Calculated properties

Crystal	Symmetry	Case	Method	Remark	Result
VPd12	Im-3	-	PBEsol	-	near-Fermi-level density of states (DOS, window half-width ≈ 0.4 eV) 1.242 states/eV per atom
HfNi2Si2	#139	Sb_Hf center, 1 of 5 replaced	PBEsol	-	near-Fermi-level density of states (DOS, window half-width ≈ 0.4 eV) 0.518 states/eV per atom
B2 TiRu	#221	Sc_Ru center, doped with 12.5% scandium	HSE06	-	near-Fermi-level density of states (DOS, window half-width ≈ 0.4 eV) 0.451 states/eV per atom
Ti3Pd5	#123	Sn_Pd center (next to 2 Pd and 8 Ti), 1 of 20 replaced	HSE06	-	near-Fermi-level density of states (DOS, window half-width ≈ 0.4 eV) 0.438 states/eV per atom
PuNiC2	#38	S_C center, doped with 25% sulfur	PBEsol	-	near-Fermi-level density of states (DOS, window half-width ≈ 0.4 eV) 1.561 states/eV per atom; spin polarization near E_F 83.86 %; net magnetic moment of the simulation cell (spin only) 9.955 μB; largest atomic spin magnetic moment 4.303 μB
Ti5Sn4	#193	Va_Ti^{0} center (7-fold site), 36-atom host supercell	PBEsol	-	near-Fermi-level density of states (DOS, window half-width ≈ 0.4 eV) 0.840 states/eV per atom
ScPt2Ga7	#69	-	r²SCAN	-	near-Fermi-level density of states (DOS, window half-width ≈ 0.4 eV) 0.255 states/eV per atom
Ti2PdSi2	#12	-	PBEsol	-	near-Fermi-level density of states (DOS, window half-width ≈ 0.4 eV) 0.612 states/eV per atom
L12 Fe3Ga	Pm-3m	Hg substituting for Ga, 1 in 8	HSE06	-	near-Fermi-level density of states (DOS, window half-width ≈ 0.4 eV) 0.453 states/eV per atom; spin polarization near E_F -40.49 %; net magnetic moment of the simulation cell (spin only) 69.67 μB; largest atomic spin magnetic moment 3.123 μB
Pt2AgB	#11	Zn_Ag center, 1 of 8 replaced	BLYP	-	near-Fermi-level density of states (DOS, window half-width ≈ 0.4 eV) 0.264 states/eV per atom
Ca4GaP	#123	Al_Ga center, doped with 12.5% aluminum	PBEsol	-	near-Fermi-level density of states (DOS, window half-width ≈ 0.4 eV) 0.513 states/eV per atom
V6GeSb	#200	Sb_Ge^{0} center, 32-atom host supercell	PBEsol	-	near-Fermi-level density of states (DOS, window half-width ≈ 0.4 eV) 1.055 states/eV per atom
Cu3AsS4	#215	Ga_Cu center, 1 of 12 replaced	HSE06	-	near-Fermi-level density of states (DOS, window half-width ≈ 0.4 eV) 0.162 states/eV per atom
Hf4Co7Ge6	#229	vanadium at the Co position (6-fold site), doped with 7.14% vanadium	rMGGAC	-	near-Fermi-level density of states (DOS, window half-width ≈ 0.4 eV) 0.473 states/eV per atom
Pt2PdGe	#69	-	LDA	-	near-Fermi-level density of states (DOS, window half-width ≈ 0.4 eV) 0.366 states/eV per atom
MoP2	#36	As_P center (5-fold site), doped with 6.25% arsenic	HSE06	-	near-Fermi-level density of states (DOS, window half-width ≈ 0.4 eV) 0.120 states/eV per atom
V3Cr5	#229	Va_Cr^{0} center (next to 2 Cr and 6 V), 32-atom host supercell	LDA	-	near-Fermi-level density of states (DOS, window half-width ≈ 0.4 eV) 0.907 states/eV per atom
Au4Cu3Zn	#12	Cd_Cu center (next to 8 Au and 4 Zn), 1 of 12 replaced	optB88-vdW	-	near-Fermi-level density of states (DOS, window half-width ≈ 0.4 eV) 0.289 states/eV per atom
Sc6As5Se	C2/m	-	optB88-vdW	-	near-Fermi-level density of states (DOS, window half-width ≈ 0.4 eV) 0.232 states/eV per atom
TiSe2	#12	-	r2SCAN+D3(BJ)	-	near-Fermi-level density of states (DOS, window half-width ≈ 0.4 eV) 0.280 states/eV per atom
MnCo2Ni	#123	-	BEEF-vdW	-	near-Fermi-level density of states (DOS, window half-width ≈ 0.4 eV) 1.424 states/eV per atom; spin polarization near E_F -24.08 %; largest atomic spin magnetic moment 3.076 μB
Mg2LaZn3	#191	-	r2SCAN+rVV10	-	near-Fermi-level density of states (DOS, window half-width ≈ 0.4 eV) 0.403 states/eV per atom
β-MoGe2	#139	Pb_Mo center, doped with 11.1% lead	r²SCAN	-	near-Fermi-level density of states (DOS, window half-width ≈ 0.4 eV) 0.300 states/eV per atom
Ga2NAs	#26	As_Ga^{0} center (site 2 of 2), 32-atom host supercell	r²SCAN	-	near-Fermi-level density of states (DOS, window half-width ≈ 0.4 eV) 0.022 states/eV per atom
Hf3TaRu4	#123	Va_Ta^{0} center, 32-atom host supercell	r2SCAN+SOC	-	near-Fermi-level density of states (DOS, window half-width ≈ 0.4 eV) 0.209 states/eV per atom
Ag3RhPt5	#42	-	LDA (VWN)	-	near-Fermi-level density of states (DOS, window half-width ≈ 0.4 eV) 1.236 states/eV per atom
Rh5Co7	#156	-	BLYP	-	near-Fermi-level density of states (DOS, window half-width ≈ 0.4 eV) 1.262 states/eV per atom; spin polarization near E_F -11.54 %; largest atomic spin magnetic moment 1.806 μB
Ni2Cu3Al3	#189	Va_Cu^{0} center, 24-atom host supercell	LDA	-	near-Fermi-level density of states (DOS, window half-width ≈ 0.4 eV) 0.333 states/eV per atom
La4NiGa3	Pmm2	Zr substituting for La (9-fold site), 1 in 16	PBEsol	-	near-Fermi-level density of states (DOS, window half-width ≈ 0.4 eV) 0.986 states/eV per atom
In5AlAs6	P-1	neutral In-on-Al antisite, 48-atom cell	PBEsol	-	near-Fermi-level density of states (DOS, window half-width ≈ 0.4 eV) 0.482 states/eV per atom
Fe12ZnInGe2	#139	-	r²SCAN	-	near-Fermi-level density of states (DOS, window half-width ≈ 0.4 eV) 0.532 states/eV per atom; spin polarization near E_F -31.44 %; largest atomic spin magnetic moment 2.689 μB; mixing energy relative to Fe6ZnGe and Fe6InGe in the P4/mmm structure 9.910 meV per atom
CaCu4Al7Pb	#1	dopants on mutually distant sites	r2SCAN+rVV10+SOC	doubtful: the cells may differ in a second way, such as a distortion that only some of them made, so their differences needn't come from the stated change	near-Fermi-level density of states (DOS, window half-width ≈ 0.4 eV) 0.267 states/eV per atom